Computed values

When the neutral silicon vacancy (VSi) (site 3 of 7) in monoclinic Ge3Si7 (Cm, #8) (30-atom cell, Si-rich) is calculated with MS2 (remark: doubtful: it includes the strain energy of another functional's geometry), the formation energy is 4.36 eV.
When the (11-20) surface of rhombohedral HfZrC2 (R-3m, #166) (9.9 Å film) is calculated with DFT (PBE), the E_vac − EF is 3.38 eV.
When the neutral titanium vacancy (VTi) (site 3 of 3) in monoclinic ZrTi3Si4 (Pm, #6) (32-atom cell, from the pure elements) is calculated with DFT (r2SCAN), the formation energy is 3.57 eV.
When substitutional scandium on the zirconium site (ScZr) (site 3 of 3) in orthorhombic Hf3Zr2Sn (Pmm2, #25) (1 in 8) is calculated with r2SCAN+SOC, the near-Fermi-level density of states (DOS, window half-width ≈ 0.4 eV) is 0.829 states/eV per atom.
We ran MACE-MPA-0 (machine-learned potential) on the (001) surface of W3GeSi5 (C2) (19.9 Å film) and found that its E_surf is 1.79 J/m^2.
When tetragonal BaSrZrSnO6 (I-4, #82) is calculated with DFT-LDA (remark: doubtful: it includes the strain energy of another functional's geometry), the energy of mixing ΔE_mix (reference states: Sr2ZrSnO6 and Ba2ZrSnO6, both in space group I4/m) is 10.51 meV atom⁻¹.
When the (11-20) surface of Ga2SbBi (R3m) (8.9 Å film) is calculated with DFT (PBEsol), the electron affinity χ is 4.06 eV.
We ran DFT (PBEsol) on orthorhombic Al3GaSb2As2 (Cmm2, #35) (remark: doubtful) and found that its electron band mass is 0.12 m_0.
We ran MACE-MPA-0+D3(BJ) (machine-learned potential) on wurtzite AlP (P63mc) and found that its V/N is 20.2 A^3/atom.
We ran DFT (PBE) on Nb substituting for W in WMoSe2Te2 (P-6m2) (1 in 4) (remark: doubtful: it includes the strain energy of another functional's geometry) and found that its ΔE_sub is -1.21 eV.
We ran DFT (r2SCAN) on the (110) surface of orthorhombic TiSiGe (F222, #22) (8.4 Å film) and found that its E_vac − EF is 4.01 eV.
We ran DFT (PBE) on triclinic Si3GeN4O2 (P1, #1) and found that its calculated band gap Eg is 4.09 eV.